First-principles data

DFT-r2SCAN gives Li2BaAsH (Cmcm) an electron density of states mass of 0.49 m_e, an effective density of conduction states at 300 K of 8.6e+18 per cm³, a distance to the next conduction band of 0.34 eV, a hole mass of 0.44 m_e, a hole density of states mass of 0.74 m_e and an effective density of valence states at 300 K of 1.6e+19 per cm³.
DFT-r2SCAN predicts that Gd3RuO7 (Cmcm) has an electron density of states mass of 8.2 m_e, an effective density of conduction states at 300 K of 5.9e+20 per cm³, a distance to the next conduction band of its spin of 0.05 eV, a hole mass of 3.2 m_e, a hole density of states mass of 4.1 m_e and an effective density of valence states at 300 K of 2.1e+20 per cm³.
r2SCAN+U gives Na3FeSiO4(CO3) (P2_1/m) an electron density of states mass of 16 m_e, an effective density of conduction states at 300 K of 1.6e+21 per cm³, a distance to the next conduction band of its spin of 0.01 eV, a hole mass of 5.2 m_e, a hole density of states mass of 9.4 m_e and an effective density of valence states at 300 K of 7.3e+20 per cm³.
DFT-r2SCAN predicts that RbNaCd3O4 (Cm) has an electron density of states mass of 0.25 m_e, an effective density of conduction states at 300 K of 3.2e+18 per cm³, a distance to the next conduction band of 3.69 eV, a hole mass of 2.7 m_e, a hole density of states mass of 4.2 m_e and an effective density of valence states at 300 K of 2.1e+20 per cm³.
r2SCAN+U predicts that Mg30SnVO32 (P4/mmm) has an electron density of states mass of 0.42 m_e, an effective density of conduction states at 300 K of 6.9e+18 per cm³, a distance to the next conduction band of its spin of 1.01 eV, a distance to the conduction bottom of the other spin of 0.05 eV, a hole mass of 4.1 m_e and a hole density of states mass of 3.2 m_e.
DFT-r2SCAN predicts that LiAlSeS (Cc) has an electron density of states mass of 0.42 m_e, an effective density of conduction states at 300 K of 6.9e+18 per cm³, a distance to the next conduction band of 0.51 eV, a hole mass of 1.9 m_e, a hole density of states mass of 4.3 m_e and an effective density of valence states at 300 K of 2.2e+20 per cm³.
DFT-r2SCAN gives Ba3MgSn2 (Ibam) an electron density of states mass of 0.42 m_e, an effective density of conduction states at 300 K of 6.8e+18 per cm³, a distance to the next conduction band of 0.31 eV, a hole mass of 0.82 m_e, a hole density of states mass of 1.0 m_e and an effective density of valence states at 300 K of 2.6e+19 per cm³.
DFT-r2SCAN gives BaZnSbH (P3m1) an electron density of states mass of 0.26 m_e, an effective density of conduction states at 300 K of 3.3e+18 per cm³, a distance to the next conduction band of 1.83 eV, a hole mass of 0.40 m_e, a hole density of states mass of 0.75 m_e and an effective density of valence states at 300 K of 1.6e+19 per cm³.
r2SCAN+rVV10 gives C15H17N3O4 (P-1) an electron density of states mass of 9.4 m_e, an effective density of conduction states at 300 K of 7.3e+20 per cm³, a distance to the next conduction band of 0.00 eV, a hole mass of 9.4 m_e, a hole density of states mass of 7.2 m_e and an effective density of valence states at 300 K of 4.8e+20 per cm³.
DFT-r2SCAN predicts that RbTl(HF2)2 (I422) has an electron density of states mass of 2.1 m_e, an effective density of conduction states at 300 K of 7.8e+19 per cm³, a distance to the next conduction band of 1.35 eV, a hole mass of 1.2 m_e, a hole density of states mass of 1.2 m_e and an effective density of valence states at 300 K of 3.3e+19 per cm³.
DFT-r2SCAN predicts that T2-phase NaNbO3 has an electron density of states mass of 1.6 m_e, an effective density of conduction states at 300 K of 5.2e+19 per cm³, a distance to the next conduction band of 0.00 eV, a hole mass of 1.8 m_e, a hole density of states mass of 4.8 m_e and an effective density of valence states at 300 K of 2.6e+20 per cm³.
DFT-r2SCAN gives Na2CuP4O12 (C2/c) an electron density of states mass of 13 m_e, an effective density of conduction states at 300 K of 1.2e+21 per cm³, a distance to the next conduction band of its spin of 0.00 eV, a distance to the conduction bottom of the other spin of 3.22 eV, a hole density of states mass of 13 m_e and an effective density of valence states at 300 K of 1.2e+21 per cm³.
DFT-r2SCAN gives AST-type SiO2 (Fm-3m) an electron density of states mass of 0.70 m_e, an effective density of conduction states at 300 K of 1.5e+19 per cm³, a distance to the next conduction band of 1.58 eV, a hole density of states mass of 23 m_e, an effective density of valence states at 300 K of 2.8e+21 per cm³ and a distance to the next valence band of 0.08 eV.
r2SCAN+rVV10 predicts that BaAg2Br4 (I-42d) has an electron density of states mass of 0.33 m_e, an effective density of conduction states at 300 K of 4.8e+18 per cm³, a distance to the next conduction band of 1.48 eV, a hole mass of 2.5 m_e, a hole density of states mass of 4.3 m_e and an effective density of valence states at 300 K of 2.3e+20 per cm³.
r2SCAN+U predicts that Bi3CoO6 (Cmc2_1) has an electron density of states mass of 5.5 m_e, an effective density of conduction states at 300 K of 3.3e+20 per cm³, a distance to the next conduction band of its spin of 0.01 eV, a hole mass of 4.7 m_e, a hole density of states mass of 8.5 m_e and an effective density of valence states at 300 K of 6.2e+20 per cm³.
r2SCAN+rVV10 gives CuSb6O8(SO4)2 (P-1) an electron density of states mass of 17 m_e, an effective density of conduction states at 300 K of 1.7e+21 per cm³, a distance to the next conduction band of its spin of 2.34 eV, a hole mass of 5.4 m_e, a hole mass within layers of 4.3 m_e and a hole density of states mass of 4.0 m_e.